Computed values

At the DFT (LDA) level, NbSiAs (space group P4/nmm) shows a mean density of states in a window of roughly ±0.2 eV centred on EF of 0.214 states/eV per atom.
At the rVV10 level, the (0001) surface of alpha-Ga2O3 (space group R-3c) (4.5 Å film) shows an E_vac − E_CBM of 4.06 eV. In the lab, Ga2O3 (C2/m) shows an electron affinity of 4 eV.
At the DFT (LDA) level, hexagonal manganese(II) telluride (remark: not the ground state) shows a mean density of states in a window of roughly ±0.2 eV centred on EF of 0.817 states/eV per atom, a Fermi-surface average of vF of 3.742 10⁵ m/s, a spin polarisation of the electronic states near the Fermi level of -18.95 % and a largest atomic spin magnetic moment of 3.971 μ_B. As measured, MnTe (P63/mmc) has an ordered moment of 5 μB (NiAs type, for Mn).
At the DFT (LDA) level, a F dopant on a N site (next to 3 Ti and 3 Zr) in Zr2Ti2CN3 (space group No. 166) (site fraction 1/12) shows a mean density of states in a window of roughly ±0.4 eV centred on EF of 0.341 states/eV per atom.
At the SevenNet-0+D3(BJ) (machine-learned potential) level, ordered Ba0.5Sr0.5TiO3 (space group No. 160) shows a Γ-point frequency of the computational cell's topmost phonon branch of 786.5 cm^-1.
At the DFT (PBEsol) level, a neutral Si-site vacancy (8-fold site) in TiTaSiGe (space group No. 25) (32-atom supercell, referenced to the pure elements) shows a defect formation enthalpy ΔHf of 2.31 eV.
At the DFT (PBEsol) level, the (100) surface of KNi2Se2 (space group I4/mmm) (5.8 Å film) shows a γ_surf of 0.52 J/m2.
At the DFT (PBEsol) level, CoCdAs (space group No. 129) shows a compression modulus of 108 GPa.
According to DFT (LDA), a neutral Rh antisite on the Ir site (site 1 of 2) in RhIr3O8 (space group No. 65) (cell size N_atoms = 24) has an average outward relaxation of the first-neighbor shell around the defect of 0.007 angstrom and a max. displacement of host atoms of 0.012 angstrom.
According to HSE06@PBE, a 2D form of ordered In0.5Ga0.5S (space group No. 160) (1-layer) has a calculated VBM–CBM gap of 2.84 eV.
According to DFT (PBEsol), La2YSe3 (space group No. 71) has a V/N of 25.8 Å3/atom.
At the DFT (r2SCAN) level, ordered Mg0.25Zn0.75S0.75Se0.25 (space group No. 6) shows a calculated VBM–CBM gap of 2.59 eV.
At the DFT (LDA) level, a neutral S-on-Fe antisite in marcasite FeS2 (space group Pnnm) (24-atom cell, S-rich) (remark: doubtful: it includes the strain energy of another functional's geometry) shows a defect formation enthalpy ΔHf of 2.37 eV.
According to PBEsol+D3, a 2D form of Sn3SSe5 (space group No. 8) (N = 2 layers) (remark: doubtful) has an average electron effective mass of 0.31 m_0.
At the PBE+D2 level, the (100) surface of NaNO2 (space group Imm2) (3.5 Å film) shows an E_vac − E_CBM of 2.88 eV.
At the r2SCAN+D3(BJ) level, an As dopant on a Se site (site 2 of 2) in γ-gallium(II) selenide (space group No. 160) (site fraction 1/14) shows an a of 3.777 angstrom, a cell parameter along the c axis of 23.47 angstrom, a mean dopant–neighbour distance over the 3 closest atoms of 2.405 angstrom and a relative change in volume per atom of -1.202 %.
At the DFT (PBE) level, a (010) slab of ordered TiSi0.5Ge0.5 (space group No. 12) (film thickness 3.7 Å) shows an E_vac − EF of 3.82 eV.
At the r2SCAN+D3(BJ) level, a Sb dopant on a Te site (next to 3 Pt) in HfPtSe2Te2 (space group No. 156) (site fraction 1/8) shows an a of 3.878 angstrom, a cell parameter along the c axis of 11.75 angstrom, a mean dopant–neighbour distance over the 3 closest atoms of 2.632 angstrom and a relative change in volume per atom of -2.334 %.
According to revTPSS, europium hexaboride (EuB6) (space group No. 221) has a mean density of states in a window of roughly ±0.4 eV centred on EF of 0.953 states/eV per atom, a spin polarisation of the electronic states near the Fermi level of 94.97 % and a largest atomic spin magnetic moment of 6.349 μ_B.
According to DFT (PBEsol), Fe4Co (space group I4/m) has a magnetic moment per atom of 2.37 μB per atom.
According to DFT (PBEsol), a 2D form of ordered GaTe0.125Se0.375S0.5 (remark: doubtful) has an E_vac − E_CBM of 3.92 eV.
At the PW91 level, a film, in (100) orientation, of Pd3In (approximately 8 Å in thickness, {110}-oriented in the parent tetragonal frame, thallium in place of the outermost indium) shows a mean density of states in a window of roughly ±0.2 eV centred on EF of 0.594 states/eV per atom.
According to rev-vdW-DF2, NbMoC2 (space group P-3m1) has a mean density of states in a window of roughly ±0.4 eV centred on EF of 0.617 states/eV per atom.
At the DFT (PBEsol) level, a (010) slab of MoPt2-type VNi2 (film thickness 3.6 Å) (remark: doubtful: it includes the strain energy of another functional's geometry) shows a γ_surf of 3.51 J/m2.
According to DFT (PBEsol), LiLaSb2 (space group No. 129) has a ΔEf of -0.93 eV/atom.
At the PBE+D3(BJ) level, a neutral Te interstitial in ordered HfS0.5Se0.5Te (space group No. 8) (cell size N_atoms = 36) shows a max. displacement of host atoms of 1.351 angstrom.
At the DFT (PBE) level, the (100) surface of HfNi2Si2 (space group I4/mmm) (7.4 Å film) shows an E_vac − EF of 4.77 eV.
According to r2SCAN+D3(BJ), WMoSe3Te (space group P3m1) has an a of 3.357 angstrom and a cell parameter along the c axis of 26.65 angstrom.
At the DFT (PBEsol) level, ordered SrSe0.75S0.25 (space group No. 221) shows a V/N of 29.1 Å3/atom.
At the PET-MAD-S 1.6+D3(BJ) (machine-learned potential) level, ordered AlAs0.75P0.25 (space group No. 215) shows a compression modulus of 72 GPa.
At the PET-OMat-S (machine-learned potential) level, Ti4Fe8Sn3C (space group Pm-3m) shows a compression modulus of 190 GPa.
According to DFT (PBEsol), muriate of potash (KCl) has a ΔEf of -2.00 eV/atom. When KCl (Fm-3m) is measured, the formation enthalpy is -104.4 kcal/mol (from solid metal and gaseous halogen).